Simulation summary

compound & symmetry & system & method & remark & result & expt. \\
\hline
Al8Te4Se3S & - & sheet & DFT-PBEsol & doubtful & ionization energy 5.1 eV & - \\
orthorhombic tridymite (O₂Si) & No. 20 & (1 1 0) slab, 13.2 Å thick film & revPBE & - & electron affinity χ 4.3 eV & O2Si (amorphous): electron affinity 0.9 eV (300 K, approximate) \\
CHf₄N₃ & No. 166 & neutral N vacancy defect (site 1 of 2), 32-atom supercell & SCAN & - & density of states N(E) averaged over approximately EF ± 0.4 eV 0.243 states/eV per atom & - \\
CuZr2 & C2/m & (110) surface, 6.0 Å film & PET-OMat-S (machine-learned potential) & - & surface energy per unit area 1.6 J/m² & - \\
wurtzite AsGa & No. 186 & (11-20) slab, 8.0 Å thick film & DFT-PBEsol & - & calculated E_gap 1.4 eV & bulk AsGa (phase not stated): band gap 1.42 eV (298 K, direct, intrinsic) \\
Ge₂NiTi & No. 31 & (1 0 0) slab, 7.8 Å thick film & DFT-PBEsol & - & electron work function 4.4 eV & - \\
S₈TaW₃ & No. 25 & substitutional In impurity at the W site (site 3 of 3), 1-in-6 replacement & PET-OMAD-S (machine-learned potential) & doubtful: it includes the strain energy of another functional's geometry & energy of substitution 4.6 eV & - \\
Bi₂S₃ & No. 166 & - & PBE+D3(BJ) & - & lattice parameter a 4.011 Å; lattice parameter c 27.35 Å; ρ_calc 6.719 g/cm^3; average distance from each atom to its closest neighbor 2.777 Å; mean spacing of neighbouring layers 9.118 Å & Bi2S3 (bismuthinite, Pnma): density 6.808 g/cm³ (299 K, X-ray cell volume) \\
C₂HfTi & No. 59 & (0 1 0) slab, 9.1 Å thick film & DFT-PBEsol & - & electron work function 4.1 eV & - \\
NbO₆Sr₂Ti & No. 87 & substitutional Ba impurity at the Sr site, 1-in-6 replacement & DFT (r2SCAN) & doubtful: two programs disagree under PBEsol & energy of substitution 0.1 eV & - \\
W3MoSe7Te & Cm & In substituting for W (site 1 of 3), 1 in 6 & rVV10 & - & lattice parameter a 27.77 Å; b 3.407 Å; lattice parameter c 5.937 Å; average of the 6 shortest interatomic distances from the doping site 2.800 Å; relative change in volume per atom 3.632 % & - \\
cubic BaO₃Sn & No. 221 & substitutional Zr impurity at the Sn site, 1-in-7 replacement & HSE06@PBE & - & calculated widest DOS gap near the Fermi level EF 3.403 eV; calculated gap between the highest occupied and lowest unoccupied levels 3.403 eV & undoped BaO3Sn (perovskite, Pm-3m): band gap 3.0 eV (approximate) \\
CoIr₂PdSi₈ & No. 65 & substitutional Cu impurity at the Ir site, 1-in-4 replacement & DFT (r2SCAN) & - & energy of substitution 2.1 eV & - \\
BaSrTi2O6 & Amm2 & - & DFT-PBE & - & lattice parameter a 3.957 Å; b 7.917 Å; lattice parameter c 8.193 Å; ρ_calc 5.391 g/cm^3; average distance from each atom to its closest neighbor 2.076 Å; Ti–neighbour distance averaged over the 5 closest atoms 1.957 Å & - \\
As₄S₅Se & - & sheet & DFT-PBEsol & - & calculated E_gap 1.8 eV & - \\
CuAlTe2 & R-3m & - & DFT-PBEsol & - & lattice parameter a 3.956 Å; lattice parameter c 19.20 Å & - \\